compound, symmetry, system, theory, remark, result
aqueous half-reaction [CrOF4(OH)]⁻ + 3 H⁺ + 3 e⁻ ⇌ [CrF4(H2O)2]⁻, -, -, LC-ωPBE-D3(BJ)/SMD//B3LYP-D4 with no outer waters, the same calculation in ωB97M-V/SMD missed its lab check; the method's mean absolute error on like measurements is 0.44 V, standard potential E° vs. SHE 2.26 V
product complex of the gas-phase protolysis Ti(N(CH3)2)3Cp + HCl → Ti(N(CH3)2)2CpCl + HN(CH3)2, -, 2S+1 = 1, ωB97X-D3(BJ), -, H–N distance (bond formed in the reaction) 1.02 Å; Mayer bond order of the H–N bond formed in the reaction 0.90
"dissociative ionisation of gas-phase S2F2 by electron impact, giving SF⁺, neutral SF and 2 outgoing electrons", -, parent molecule: disulfur difluoride, r2SCAN-D4//ωB97X-D3(BJ), not checked against measurements, thermochemical onset at 0 K 13.56 eV
"NH2- and NH-covered beta-phase Si3N4(0001) (6.0 and 6.0 per nm², respectively)", -, "Si atom (in C4H12NSi; bonded to N and 2 C, and to N of the surface) of the adsorbed product of the step N-H* + SiMe2(NMe2)2 → N-SiMe2(NMe2)* + HNMe2, at a coverage of 0.67/nm²", r2SCAN ΔSCF on r2SCAN+rVV10 geometries, "its lab check passed, but had no case like this; the product may have lower forms", "Si 2p3/2 core ionization energy (relative to the vacuum level of the surface with no adsorbate, calibrated using one experimental peak) 104.86 eV; ΔBE(Si 2p3/2) vs. the substrate peak 0.19 eV; initial-state contribution to the Si 2p3/2 core-level shift relative to the substrate peak -0.22 eV; final-state term of ΔEB(Si 2p3/2) relative to the substrate peak 0.41 eV"
neutral Pt atom interacting with a second neutral Pt atom in vacuum, -, "lowest state identified, atoms colliding head-on, vs. initial relative kinetic energy", scalar-relativistic Hartree-Fock, not checked against measurements, distance of closest approach at 300 eV 1.020 Å; distance of closest approach at 1000 eV 0.783 Å; distance of closest approach at 3000 eV 0.591 Å
H interstitial in amorphous In2O3, -, -, HSE06 (relaxed in HSE06), "a learned potential made the glass; the activation energy is too high, to judge by measurements", "σ(Em) for long-range migration from the deepest site, over samples, q = +1 0.08 eV"
electron-impact ion-pair formation from gas-phase TeCl(NH2) giving Te(NH2)⁺ and Cl⁻, -, -, r2SCAN-D4//ωB97X-D3(BJ), not checked against measurements; a ground state's spin is unsure, thermochemical onset at 0 K 7.28 eV
reaction Al(N(CH3)2)F2* → AlF2* + N(CH3)2* on NiAl(110), -, -, non-spin-polarized r2SCAN+rVV10//rev-vdW-DF2, the same calculation in rev-vdW-DF2 missed its lab check; these minima needn't be the lowest, forward activation energy from the local minimum immediately preceding the transition state 0.430 eV; transition-state energy relative to the local minimum just after it on the reaction path 0.026 eV
the gas-phase dissociative ionization e⁻ + Cu(thd) → Cu⁺ + thd + 2 e⁻, -, "thd: 2,2,6,6-tetramethyl-3,5-heptanedionato", ωB97M-V//ωB97X-D3(BJ), not checked against measurements, thermochemical onset at 0 K 11.16 eV
wurtzite-type ZnO with magnesium substituted on 16.7% of the cation sites, -, "(0001) film, +3% biaxial strain, Zn40Mg8O48 SQS cell, homogeneous polarization switching via the h-BN-like structure", PBEsol, not checked against measurements, "polarization reversal barrier 91.4 meV per formula unit; energy of the switched state relative to the initial state, with the dopant sites unchanged -0.1 meV per formula unit"
amorphous InGaZnO4 of low density (5.24 g/cm³), -, "O atom (bonded to 2 In, 1 Ga and 1 Zn; 3.96 Å from the defect) at interstitial H (charge +1; as a hydroxyl; nearest metals Zn at 2.4 Å, In at 2.5 Å, In at 2.7 Å, In at 2.7 Å and Zn at 3.6 Å)", LAK on r2SCAN geometries, such values missed their lab check; a learned potential made the glass, C_Q (e²qQ/h) of ¹⁷O 2.29 MHz
diamond cubic Si, Fd-3m, "C on Si's site next to interstitial F, charge 0, spin 1/2, about Cs symmetry, nucleus: C with 4 Si at 1.95 to 2.01 Å, part of the defect, 1.95 Å from the atom with the most spin", HSE06, this charge is never the stable one; probably depends on the cell's size, isotropic ¹³C hyperfine coupling constant 86.7 MHz; dipolar ¹³C hyperfine coupling constant T (A∥ = a_iso + 2T) 0.65 MHz; spin density integrated over the atom's Voronoi cell 0.032 electrons; atomic s spin population ρs (PAW sphere) 0.011 electrons; p-orbital spin population in the atom's PAW sphere 0.004 electrons
an O vacancy with added Cl near the interface of amorphous Al2O3 on amorphous InGa3Zn2O8, -, 0.3 Å into the amorphous InGa3Zn2O8 from interface 1, r2SCAN, one site in one model; includes a wider rearrangement of the stack; a lower structure may be missing; not checked against measurements, "detachment energy of chlorine as a free atom when the Fermi level lies at the valence band edge of amorphous InGa3Zn2O8 1.29 eV; E_bind of Cl (isolated-atom reference, positive = stable against loss of the atom), EF at mid-gap of amorphous InGa3Zn2O8 2.15 eV; binding energy Eb referenced to an isolated Cl atom, positive for a bound state, for the Fermi level at the conduction band minimum of amorphous InGa3Zn2O8 3.00 eV"
V2H, C2/m, "r2SCAN structure, axes b < a < c", PBEsol + Boltzmann transport with a constant relaxation time, the same calculation in r2SCAN missed its lab check on Hall coefficients for a constant mean free path; the lattice has imaginary phonons at 295 K in one or more functionals, directional mean of the ordinary Hall coefficient for ωcτ ≪ 1 at 295 K (RH < 0 for electrons) 1.53 ×10⁻¹⁰ m³/C
amorphous phase of In-Ga-Zn-O with 1:3:2 cation stoichiometry, -, "Ga atom (bonded to 5 O; 3.75 Å from the defect) at interstitial H (charge -1; as a hydroxyl; nearest metals Ga at 2.5 Å, Zn at 2.5 Å, Ga at 2.6 Å, In at 3.0 Å and Zn at 3.4 Å)", LAK on r2SCAN geometries, "such values missed their lab check; a learned potential made the glass; metals trap two of the electrons, and in HSE06 such forms are almost never as stable as charge +1", ⁷¹Ga quadrupolar coupling constant C_Q 16.0 MHz
LaOs4As12, Im-3, r2SCAN structure, r2SCAN, -, G/A (ballistic) across (001) 0.231 ×10¹⁵ S/m²; G/A (ballistic) across (110) 0.236 ×10¹⁵ S/m²; G/A (ballistic) across (111) 0.248 ×10¹⁵ S/m²
amorphous oxide of Ga and Zn in the atomic ratio 5:1, -, "Ga atom (neighbours O at 1.84, 1.87 and 1.88 Å; H at 1.52 Å; nearest metal Zn at 2.94 Å; 1.52 Å from the defect) at an O vacancy holding one H (charge -1; as H on metal; the missing O was bonded to 3 Ga; nearest metals Ga at 1.5 Å, Ga at 1.7 Å, Ga at 2.1 Å, Ga at 3.2 Å and Ga at 3.4 Å)", r2SCAN, "not checked against measurements; a learned potential made the glass; metals trap two of the electrons, and in HSE06 such forms are almost never as stable as charge +1; without the cell's charged background, about 0.2 eV higher per unit of positive charge; with the core hole its sign may differ", initial-state gallium 1s core-electron binding energy minus its mean value in the film without defects -0.34 eV; change in the atom's initial-state Ga 1s binding energy on introducing the defect -0.19 eV
amorphous phase of In-Ga-Zn-O with 4:1:1 cation stoichiometry, -, "In atom (bonded to 5 O at 2.04 to 2.33 Å), defect-free, melt-quenched sample 2", HSE06 on r2SCAN geometries, "such values missed their lab check, which had only other elements; a learned potential made the glass", ¹¹⁵In quadrupolar coupling constant C_Q 113 MHz
amorphous phase of In-Ga-Zn-O with 2:1:1 cation stoichiometry, -, "O atom (neighbours Ga at 1.84 Å (which has 3 O), Ga at 1.85 Å (4 O), In at 2.32 Å (5 O); 2.38 Å from the defect) at an O vacancy holding one H (charge -1; as H on metal; the missing O was bonded to 1 In, 1 Ga and 2 Zn; nearest metals In at 1.8 Å, Zn at 2.0 Å, Zn at 2.3 Å, Ga at 2.7 Å and Ga at 3.5 Å)", r2SCAN ΔSCF, "not checked against measurements; a learned potential made the glass; it may ionize in a larger cell; metals trap two of the electrons, and in HSE06 such forms are almost never as stable as charge +1; without the cell's charged background, about 0.2 eV higher per unit of positive charge", O 1s core-level binding energy shift relative to the O average in the defect-free film -0.14 eV
amorphous phase of In-Ga-Zn-O with 1:3:6 cation stoichiometry, -, "Ga atom (bonded to 4 O; 3.98 Å from the defect) at an O vacancy (charge 0; the missing O was bonded to 1 Ga and 3 Zn; nearest metals Zn at 1.5 Å, Zn at 1.6 Å, Zn at 1.9 Å, Ga at 2.6 Å and Zn at 3.1 Å)", HSE06 on r2SCAN geometries, such values missed their lab check; a learned potential made the glass; includes a lasting rearrangement of the glass, ⁷¹Ga quadrupolar coupling constant C_Q -18.4 MHz
dissociation of gaseous FeBr2(CO)2 into FeBr2(CO) and CO, -, -, ωB97M-V//ωB97X-D3(BJ), not checked against measurements, 0 K bond dissociation energy 0.51 eV
the reaction CH2NH* → CH2N* + H* on Ru/Si-terminated CsCl-type RuSi(110), -, -, rev-vdW-DF2, not checked against measurements, "surface reaction energy ΔE, each adsorbate in its own cell -0.34 eV"
dissociation of adsorbed AlF2 into AlF* and F* on Al-terminated Al3Ti(110), -, -, optB88-vdW//rev-vdW-DF2, the same calculation in rev-vdW-DF2 missed its lab check, activation energy from the adsorbed reactant 0.60 eV
"Si0.5Ge0.5(100), with OH on each dimer's Si and H on its Ge, on alternate sides of the row", -, "etch step (*Ge)2(*GeH)Si(OH) + HF(g) + H2O(g) → (*Ge)2(*GeH)SiF + H2O(g) + H2O(g) (HF replacing OH, with H2O as the proton's relay), at the Si that starts bonded to O at 1.66, Ge at 2.39, Ge at 2.39 and Ge at 2.46 Å, whose 1.66 Å bond breaks, 1.22 nm² cell", r2SCAN+rVV10, one random arrangement of the alloy, "change in perpendicular dipole moment per cell from the starting surface to the end of the step (positive towards the vacuum, any evolved gas removed) -0.16 e Å"
bare Cu(111), -, "methoxo(methyl)bis(methylcyclopentadienyl)hafnium adsorbed on a full inhibitor layer of 3-hexyne (bound by hexyne → C6H9* + ½ H2; 2.7 per nm²), 1.48 nm² cell", optB88-vdW//r2SCAN+rVV10, not checked against measurements, molecular adsorption energy (negative if bound) -0.91 eV
"(Zn, Zr)-codoped w-AlN with Zn on 25% and Zr on 25% of cation sites", -, "zero stress, one Al24Zn12Zr12N48 SQS supercell, best unconstrained minimum-energy path found for switching 48 f.u.", r2SCAN+rVV10, -, volume per cation at the transition state 24.09 Å^3; (c/a)_TS 1.542; calculated band gap (at the transition state) 1.99 eV
amorphous In3GaZn2O8 capped with amorphous Al2O3, -, Zn atom (bonded to 3 O at 1.86 to 2.05 Å; 2.5 Å from the defect's centre; 1.9 Å into the amorphous In3GaZn2O8 from the interface) at an O vacancy with added F (charge +1; 2.6 Å into the amorphous In3GaZn2O8 from the interface) in a stack, HSE06 ΔSCF, atoms' shifts narrowly missed their lab check; one small model of the interface, Zn 2p binding energy shift with respect to the same atom without the defect 0.72 eV
(101) face of alpha-cristobalite SiO2 with 2.4 O-bound trimethylsilyl groups and 2.4 OH groups per square nanometre, -, "C atom (in C2HF3O2; bonded to 2 O and C, and to C of the surface) of reacted CF3COOH (turned into C3H4F3O2 (with CH3 from the slab, on Si)), at a coverage of 0.61/nm²", r2SCAN on r2SCAN+rVV10 geometries, one of several forms of this termination; other products may be lower, "net Bader charge of the carbon atom in the ground state 1.13 e; QTAIM charge of C in the presence of the core hole, including the hole's charge 0.04 e; increase in the adsorbate's Bader electron population with the core hole (an overestimate of the charge transfer) 0.59"
"ruthenium (0001) surface, bare before adsorption, with 11.9 × 10¹⁴ F atoms/cm² adsorbed", -, in-plane supercell area: 0.76 nm2, r2SCAN+rVV10, -, broken back-bond count per simulation cell 0.0
4H-SiC (P63mc) with N on 2.78% of the Si sites (1.3×10²¹ cm⁻³), -, "periodic array of neutral dopants, site beside 4 C (quasi-cubic), at the undoped r2SCAN lattice, site symmetry m, no spin-orbit coupling", LAK on r2SCAN geometries, "not checked against measurements; another form is close in energy, and other methods may prefer it", "conduction electron group velocity as a fraction of the undoped band's at the filling level for one electron per dopant atom, corrected for folding by the dopant superlattice 0.83; fraction of spectral weight remaining in the unfolded conduction band at the one-electron-per-dopant filling level 69 %; N contribution to the conduction band at the energy reached by filling it with one electron per dopant 7.8 %; fraction of the conduction band on the replaced host atom prior to doping, at the filling level for one electron per dopant 1.7 %"
amorphous phase of In-Ga-Zn-O with 1:1:2 cation stoichiometry, -, "In atom (with a share of the trapped electrons; neighbours O at 2.18, 2.19, 2.31 and 2.32 Å; nearest metal In at 2.89 Å; 3.76 Å from the defect) at interstitial H (charge -1; as a hydroxyl; nearest metals Ga at 2.3 Å, Zn at 2.4 Å, Zn at 2.5 Å, Zn at 2.5 Å and In at 3.1 Å)", HSE06 on r2SCAN geometries, "such values missed their lab check, which had only other elements; a learned potential made the glass; it may ionize in a larger cell; metals trap two of the electrons, and in HSE06 such forms are almost never as stable as charge +1", ¹¹⁵In quadrupolar coupling constant C_Q -298 MHz; quadrupolar asymmetry 0.14
gaseous CF3CF=CH2, -, "name: 2,3,3,3-tetrafluoropropene", r2SCAN-D4//ωB97X-D3(BJ), this method's mean absolute error is over its lab check's limit, first vertical ionization energy 10.91 eV